Computed values

Within r²SCAN, the nearest metal to an H on metal at an O vacancy holding one H (charge +1) in amorphous In-Ga-Zn-O (In:Ga:Zn = 2:1:1) (remark: such values missed their lab check, which had only other elements; a learned potential made the glass; some sites include a lasting rearrangement of the glass) is found to have an average absolute ¹¹⁵In quadrupole coupling constant C_Q over 7 sites occupied by In of 249 MHz, an unsigned quadrupolar coupling C_Q of the ¹¹⁵In nucleus, lowest value among 7 sites where the species is In of 136 MHz, a magnitude of the ¹¹⁵In NQCC C_Q, highest of 7 In-occupied sites of 406 MHz and a 1σ width of the distribution of indium-115 quadrupolar coupling (C_Q) magnitudes over 7 In sites of 107 MHz.